Computed values

At the LDA on r²SCAN+rVV10 geometries level, a substrate-free Hf0.5Zr0.5O2 film with a thickness of 6 cation layers, cut parallel to the (001) plane of the polar Pca21 crystal (polar axis c, Hf and Zr in alternate planes, 1×2 cell, with 2 × (OH⁻ added on the positive face and H⁺ added on the negative face), doped with 1 Si for Hf per 53 Å² cell, dopants in the outermost cation layer at the polarization's positive face) (remark: not checked against measurements) shows a Si solution energy E_sol (α-cristobalite as source, monoclinic HfO2 as by-product) of -0.138 eV per Si. At the one-shot HSE06 on r²SCAN+rVV10 orbitals and geometries level, a substrate-free ZrO2 film with a thickness of 6 cation layers, cut parallel to the (100) plane of the polar Pca21 crystal (polar axis c, 1×2 cell, bare, doped with 1 Si for Zr per 51 Å² cell, dopants in the second cation layer) (remark: not checked against measurements; includes the doped film's leaving its phase) shows a Si solution energy E_sol (α-cristobalite as source, monoclinic ZrO2 as by-product) of 0.610 eV per Si.